Simulation summary

Ca$_{3}$LaAl$_{8}$ in R3m, #160 was studied in HSE06, where its energy of formation equals -0.39 eV/atom.
Within LDA, the (0 0 1) face of NaCdSbS$_{3}$ in C2/c, #15 (16.5 Å film) is found to have an electron affinity of 3.08 eV.
Within HSE06, CuCd$_{2}$GaSe$_{4}$ in Pmn2$_{1}$, #31 is found to have a volume of 25.5 Å³/atom.
Within BLYP, CaLa$_{2}$Te$_{3}$ in P-3m1, #164 is found to have a density of states within about 0.2 eV of the Fermi level of 0.554 states/eV per atom.
Within LDA, the (100) surface of RhCo in I41/amd (5.4 Å film) is found to have a density of states within about 0.2 eV of the Fermi level of 2.162 states/eV per atom, a spin polarisation near the Fermi level of -26.49 % and a largest spin moment on one atom of 1.778 μB.
SrCu2SnSb2 in P-3m1 was studied in PBEsol, where its density of states within about 0.4 eV of the Fermi level equals 0.201 states/eV per atom.
Pt$_{2}$OCl$_{2}$ in I4$_{1}$/amd, #141 was studied in PBEsol, where its hole mass (harmonic mean over directions) equals 1.544 m_e.
A neutral Al interstitial in Mg14CuAl in P-6m2 (48-atom cell) was studied in r2SCAN (remark: doubtful: a reported test of magnetic order or of stability may not show what is said of it), where its largest shift of a host atom equals 2.824 Å.